{"formula": "reaction cyclo[CH(SiI₂)CHCHCHCH]* → (Cp)* + SiI₂* on Si-terminated CoSi₂(111)", "xc": "harmonic transition-state theory on rev-vdW-DF2", "remark": "this method missed its lab check on barriers", "base-10 logarithm of the forward reaction rate constant in s⁻¹ at 200 °C": 9.6, "base-10 logarithm of the forward reaction rate constant in s⁻¹ at 300 °C": 10.3, "base-10 logarithm of the forward reaction rate constant in s⁻¹ at 400 °C": 10.9, "log10(k_rev/s⁻¹) at 300 °C, per site at unit coverages": 8.9}
{"formula": "surface reaction CHC(C)O_ads → CCO_ads + CH_ads on Rh(211) with an O precoverage of 16.9 × 10¹⁴ atoms/cm²", "case": "A = 1.07 nm²", "xc": "harmonic transition-state theory on r2SCAN+rVV10//rev-vdW-DF2", "remark": "the same calculation in rev-vdW-DF2 missed its lab check on clean surfaces' barriers; the surface itself rearranges; the layer rearranges into a higher form than its reference, and a lower one may exist; an adsorbed state may be short-lived; the layer has a lower arrangement that the search missed; the energy of spin polarization is rev-vdW-DF2's; may include a further rebuilding of the surface; the layer is metastable; the slab's lower magnetic state isn't used", "base-10 logarithm of the forward reaction rate constant in s⁻¹ at 200 °C": 5.2, "base-10 logarithm of the forward reaction rate constant in s⁻¹ at 300 °C": 6.7, "base-10 logarithm of the forward reaction rate constant in s⁻¹ at 400 °C": 7.8}
{"formula": "reaction Hdmap* → dmap* + H* on Cu(111)", "case": "Hdmap: 1-dimethylamino-2-propanol, dmap: 1-dimethylamino-2-propoxide", "xc": "harmonic transition-state theory on rev-vdW-DF2", "remark": "this method missed its lab check on barriers", "base-10 logarithm of the forward reaction rate constant in s⁻¹ at 200 °C": 3.6, "base-10 logarithm of the forward reaction rate constant in s⁻¹ at 300 °C": 5.1, "base-10 logarithm of the forward reaction rate constant in s⁻¹ at 400 °C": 6.2, "log10(k_rev/s⁻¹) at 300 °C, per site at unit coverages": 3.0, "log10 γ at 300 °C, γ = reaction probability per gas-surface collision": -5.8}
{"formula": "CH₃CH₂CH₂C* → CH₃CH₂CHC* + H* on the Sc/Si-terminated ScSi(010) surface (lattice constants c < a < b)", "xc": "harmonic transition-state theory on optB88-vdW//rev-vdW-DF2", "remark": "the same calculation in rev-vdW-DF2 missed its lab check on barriers; the program warned about an electronic state", "base-10 logarithm of the forward reaction rate constant in s⁻¹ at 200 °C": 7.1, "base-10 logarithm of the forward reaction rate constant in s⁻¹ at 300 °C": 8.1, "base-10 logarithm of the forward reaction rate constant in s⁻¹ at 400 °C": 8.9, "log10(k_rev/s⁻¹) at 300 °C, per site at unit coverages": 5.6}
{"formula": "MoBr₃* → MoBr₂* + Br* on the Si-terminated Mo₃Si(110) surface", "xc": "harmonic transition-state theory on rev-vdW-DF2", "remark": "this method missed its lab check on barriers", "base-10 logarithm of the forward reaction rate constant in s⁻¹ at 200 °C": 10.6, "base-10 logarithm of the forward reaction rate constant in s⁻¹ at 300 °C": 10.9, "base-10 logarithm of the forward reaction rate constant in s⁻¹ at 400 °C": 11.1, "log10(k_rev/s⁻¹) at 300 °C, per site at unit coverages": 10.9}
{"formula": "reaction Ir(MeCp)(chd)* + H* → Ir(chd)* + MeCpH* on Ir(111)", "case": "MeCpH: 1-methylcyclopentadiene, chd: 1,3-cyclohexadiene", "xc": "harmonic transition-state theory on RPBE//rev-vdW-DF2", "remark": "only an estimate, as no saddle converged", "log10 of the site-normalized forward rate constant in s⁻¹ at unit coverages, 200 °C": 2.6, "log10 of the site-normalized forward rate constant in s⁻¹ at unit coverages, 300 °C": 4.3, "log10 of the site-normalized forward rate constant in s⁻¹ at unit coverages, 400 °C": 5.6, "log10(k_rev/s⁻¹) at 300 °C, per site at unit coverages": -11.6}
{"formula": "the reaction CH3C(CH2)CH2* → CH3C(CH)CH2* + H* on Al-terminated RuAl(100)", "xc": "harmonic transition-state theory on r2SCAN+rVV10//rev-vdW-DF2", "remark": "the same calculation in rev-vdW-DF2 missed its lab check on barriers", "base-10 logarithm of the forward reaction rate constant in s⁻¹ at 200 °C": -1.7, "base-10 logarithm of the forward reaction rate constant in s⁻¹ at 300 °C": 0.9, "base-10 logarithm of the forward reaction rate constant in s⁻¹ at 400 °C": 2.7, "log10(k_rev/s⁻¹) at 300 °C, per site at unit coverages": 8.3}
{"formula": "dissociation of adsorbed CH₃NH₂ into adsorbed CH₃NH and H on Ru(10-15)", "xc": "harmonic transition-state theory on RPBE//rev-vdW-DF2", "base-10 logarithm of the forward reaction rate constant in s⁻¹ at 200 °C": 4.6, "base-10 logarithm of the forward reaction rate constant in s⁻¹ at 300 °C": 6.1, "base-10 logarithm of the forward reaction rate constant in s⁻¹ at 400 °C": 7.1, "log10(k_rev/s⁻¹) at 300 °C, per site at unit coverages": 1.0, "log10 γ at 300 °C, γ = reaction probability per gas-surface collision": -3.2}
{"formula": "the reaction CoHCl* + H* → CoCl* + H2* on Co(0001)", "xc": "harmonic transition-state theory on RPBE//rev-vdW-DF2", "remark": "only an estimate, as no saddle converged", "log10 of the site-normalized forward rate constant in s⁻¹ at unit coverages, 200 °C": 7.2, "log10 of the site-normalized forward rate constant in s⁻¹ at unit coverages, 300 °C": 8.5, "log10 of the site-normalized forward rate constant in s⁻¹ at unit coverages, 400 °C": 9.4, "log10(k_rev/s⁻¹) at 300 °C, per site at unit coverages": 11.4}
{"formula": "HfNCl₂* → HfNCl* + Cl* on Hf/N-terminated HfN(100)", "xc": "harmonic transition-state theory on rev-vdW-DF2", "remark": "this method missed its lab check on barriers; the program warned about an electronic state", "base-10 logarithm of the forward reaction rate constant in s⁻¹ at 200 °C": 2.1, "base-10 logarithm of the forward reaction rate constant in s⁻¹ at 300 °C": 4.0, "base-10 logarithm of the forward reaction rate constant in s⁻¹ at 400 °C": 5.4, "log10(k_rev/s⁻¹) at 300 °C, per site at unit coverages": 7.4}
{"formula": "splitting of chemisorbed SiBr₂Cl into adsorbed SiBrCl and a bromine adatom on Si-terminated WSi₂(112) with the tetragonal structure", "xc": "harmonic transition-state theory on r2SCAN+rVV10//rev-vdW-DF2", "remark": "the same calculation in rev-vdW-DF2 missed its lab check on barriers", "base-10 logarithm of the forward reaction rate constant in s⁻¹ at 200 °C": 11.0, "base-10 logarithm of the forward reaction rate constant in s⁻¹ at 300 °C": 11.3, "base-10 logarithm of the forward reaction rate constant in s⁻¹ at 400 °C": 11.4, "log10(k_rev/s⁻¹) at 300 °C, per site at unit coverages": 6.4}
{"formula": "Ni(CH₂CHCH)* → Ni* + CH₂CHCH* on the Al/Ni-terminated (110) surface of NiAl", "xc": "harmonic transition-state theory on RPBE//rev-vdW-DF2", "base-10 logarithm of the forward reaction rate constant in s⁻¹ at 200 °C": 3.8, "base-10 logarithm of the forward reaction rate constant in s⁻¹ at 300 °C": 5.4, "base-10 logarithm of the forward reaction rate constant in s⁻¹ at 400 °C": 6.5, "log10(k_rev/s⁻¹) at 300 °C, per site at unit coverages": 10.5}
{"formula": "reaction SiI₃CH₂CHCH₂(a) → SiI₂CH₂CHCH₂(a) + I(a) on δ-Ni₂Si(100), Ni termination, b < a < c axis convention", "xc": "harmonic transition-state theory on optB88-vdW//rev-vdW-DF2", "remark": "the same calculation in rev-vdW-DF2 missed its lab check on barriers", "base-10 logarithm of the forward reaction rate constant in s⁻¹ at 200 °C": 7.8, "base-10 logarithm of the forward reaction rate constant in s⁻¹ at 300 °C": 8.7, "base-10 logarithm of the forward reaction rate constant in s⁻¹ at 400 °C": 9.3, "log10(k_rev/s⁻¹) at 300 °C, per site at unit coverages": -9.7, "log10 γ at 300 °C, γ = reaction probability per gas-surface collision": 0.0}
{"formula": "CH₃C(CH₂)(CH₃)N* → CH₃C(CH₂)CH₃* + N* on the Si-terminated Mo₅Si₃(110) surface", "xc": "harmonic transition-state theory on optB88-vdW//rev-vdW-DF2", "remark": "the same calculation in rev-vdW-DF2 missed its lab check on barriers", "base-10 logarithm of the forward reaction rate constant in s⁻¹ at 200 °C": 4.3, "base-10 logarithm of the forward reaction rate constant in s⁻¹ at 300 °C": 6.0, "base-10 logarithm of the forward reaction rate constant in s⁻¹ at 400 °C": 7.2, "log10(k_rev/s⁻¹) at 300 °C, per site at unit coverages": 2.8}
{"formula": "the reaction SiHBr3* → SiBr3* + H* on Si-terminated NbSi2(10-12)", "xc": "harmonic transition-state theory on rev-vdW-DF2", "remark": "this method missed its lab check on barriers; no saddle was found on the path", "base-10 logarithm of the forward reaction rate constant in s⁻¹ at 200 °C": 13.0, "base-10 logarithm of the forward reaction rate constant in s⁻¹ at 300 °C": 13.1, "base-10 logarithm of the forward reaction rate constant in s⁻¹ at 400 °C": 13.1, "log10(k_rev/s⁻¹) at 300 °C, per site at unit coverages": 2.9, "log10 γ at 300 °C, γ = reaction probability per gas-surface collision": -0.2}
{"formula": "Al(CH₃)₂Cl* fragmentation step giving Al(CH₃)Cl* + CH₃* on an IrAl(110) slab with an Al/Ir mixed termination", "xc": "harmonic transition-state theory on rev-vdW-DF2", "remark": "this method missed its lab check on barriers; only an estimate, as no saddle converged", "base-10 logarithm of the forward reaction rate constant in s⁻¹ at 200 °C": 12.4, "base-10 logarithm of the forward reaction rate constant in s⁻¹ at 300 °C": 12.7, "base-10 logarithm of the forward reaction rate constant in s⁻¹ at 400 °C": 12.9, "log10(k_rev/s⁻¹) at 300 °C, per site at unit coverages": 9.5, "log10 γ at 300 °C, γ = reaction probability per gas-surface collision": 0.0}